First-principles data

Ni4Nb2O9 (space group Pbcn), (101) surface, ending in O (out of 5 O) over O, Ni, 4 O (out of 5 O), Nb, Ni, Ni2Nb, 6 O, Ni2Nb, Ni, Nb and 5 O; r2SCAN+U; occupied surface-state energy referenced to the valence band top: 0.18 eV; E_CBM − E_SS (lowest unoccupied surface state): 0.56 eV; directionally averaged tensile surface stress: 0.9 N/m